First-principles data

formula	system	theory	remark	result
gas-phase dissociative electron attachment e⁻ + AsMe → As⁻ + CH3	-	r2SCAN-D4//ωB97X-D3(BJ)	not checked against measurements	thermodynamic threshold energy at 0 K 1.47 eV
substitutional Ag at a top-layer Ni site of the Ni-terminated δ-Ni2Si(100) surface	indexed with b < a < c	rev-vdW-DF2	-	vertical position of Ag above the clean surface's outermost atoms 0.45 angstrom; deviation of the silver atom from the regular lattice position 0.45 angstrom; nearest Ag–Si separation 2.52 angstrom; nearest Ag–Ni separation 2.69 angstrom; Bader charge on Ag -0.07 e; largest shift in a host atom's position 0.17 angstrom